Simulation summary

Calculations on the C_N + N_C antisite pair in CMgN₂ in No. 166 (charge: 0) with DFT-r2SCAN yield an antisite pair formation energy (nearby sites) of 3.10 eV. With DFT-r2SCAN, we obtain for the Pd_Sb + Sb_Pd antisite pair in ThCr2Si2-type Pd₂Sb₂Sr (charge: 0) an antisite pair formation energy (nearby sites) of 1.80 eV. Calculations on the Cu_Sb + Sb_Cu antisite pair in Cu₂Sb₂Sr in No. 129 (charge: 0) with DFT-r2SCAN yield an antisite pair formation energy (nearby sites) of 1.68 eV. With DFT-r2SCAN, we obtain for Ag and Al on each other's sites in chalcopyrite AgAlS2 in I-42d (charge: 0) an antisite pair formation energy (nearby sites) of 2.16 eV. Calculations on the Sb_Te + Te_Sb antisite pair in Ni₂SbTe₂ in No. 194 (charge: 0) with r2SCAN+rVV10 yield an antisite pair formation energy (nearby sites) of 0.76 eV. Calculations on the Al_Mg + Mg_Al antisite pair in AlMgNO in No. 29 (charge: 0) with DFT-r2SCAN yield an antisite pair formation energy (nearby sites) of 1.40 eV. With DFT-r2SCAN, we obtain for the Ca_Mo + Mo_Ca antisite pair in powellite (CaMoO₄) (charge: 0) (remark: ends as another defect, in which an exchanged atom lies far from the site that it was given) an antisite pair formation energy (nearby sites) of 5.68 eV. Calculations on Ni and Ti on each other's sites in η-TiNi3 in P63/mmc (charge: 0) with DFT-r2SCAN yield an antisite pair formation energy (nearby sites) of 2.48 eV. Calculations on Mo and Y on each other's sites in Y2Mo3Si4 in P21/c (charge: 0) with DFT-r2SCAN yield an antisite pair formation energy (nearby sites) of 2.90 eV. With DFT-r2SCAN, we obtain for Nb and Sr on each other's sites in Sr2Nb2O7 in Cmc21 (charge: 0) an antisite pair formation energy (nearby sites) of 3.71 eV. Calculations on the Mo_W + W_Mo antisite pair in MoW₃ in No. 71 (charge: 0) with DFT-r2SCAN yield an antisite pair formation energy (nearby sites) of 0.01 eV. With DFT-r2SCAN, we obtain for the Pt_Ti + Ti_Pt antisite pair in Pt₈Ti in No. 139 (charge: 0) an antisite pair formation energy (nearby sites) of 1.36 eV. With DFT-r2SCAN, we obtain for the Cu_Hg + Hg_Cu antisite pair in wurtzite-stannite Cu₂HgS₄Si (charge: 0) an antisite pair formation energy (nearby sites) of 0.39 eV. With DFT-r2SCAN, we obtain for Co and Ge on each other's sites in monoclinic CoGe in C2/m (charge: 0) an antisite pair formation energy (nearby sites) of 1.90 eV. With DFT-r2SCAN, we obtain for Ba and Hf on each other's sites in Ba4HfO6 in R-3c (charge: 0) an antisite pair formation energy (nearby sites) of 1.47 eV. Calculations on the O_Sn + Sn_O antisite pair in alpha-OSn (charge: 0) with r2SCAN+rVV10 (remark: ends as another defect, in which an exchanged atom lies far from the site that it was given) yield an antisite pair formation energy (nearby sites) of 5.84 eV.